Compound & Symmetry & Case & Functional & Remark & Result & measured \\
\hline
Al$_{6}$N$_{5}$P & P-6m2, no. 187 & - & PBE+D3(BJ) & - & density 2.212 g cm⁻³; mean NN distance 1.903 Å; cell length a 3.296 Å; c 20.97 Å; mean distance d$_{avg}$ of the 3 nearest atoms from the Al site 1.903 Å & - \\
alpha-boron suboxide & - & - & r²SCAN & - & cell length a 5.377 Å; c 12.28 Å; density 2.620 g cm⁻³; mean NN distance 1.577 Å; minimum first-shell coordination distance d$_{min}$ of O 1.491 Å; first-shell O bond distance (max.) 1.491 Å & a = 5.367, c = 12.325 Å, density 2.64 g/cm³ (B4C type, powder) \\
Cd2SSe & R-3m & - & GGA-PBEsol & without LO-TO splitting & highest phonon wavenumber at q = 0 (without LO–TO splitting) 218 cm^-1 & - \\
ZrTi$_{5}$N$_{6}$ & C2/m, no. 12 & - & PET-OMat-S (machine-learned potential) & - & volume per atom 10.1 Å3/atom & - \\
In$_{5}$GaAs$_{6}$ & Cm, no. 8 & +1.5% shear strain between [001] and [010] & GGA-PBE & - & calculated bandgap energy 0.00 eV & - \\
FeBr2 & - & sheet & SevenNet-0 (machine-learned potential) & without LO-TO splitting & highest phonon wavenumber at q = 0 (without LO–TO splitting) 231 cm^-1 & - \\
Co$_{6}$TiSiGe$_{5}$ & P6mm, no. 183 & +0.75% uniaxial strain along [0001] & GGA-PBEsol & - & volume per atom 12.3 Å3/atom & - \\
Bi$_{4}$AsO$_{4}$I & C2/m, no. 12 & - & GGA-PBEsol & without LO-TO splitting & highest phonon wavenumber at q = 0 (without LO–TO splitting) 458 cm^-1 & - \\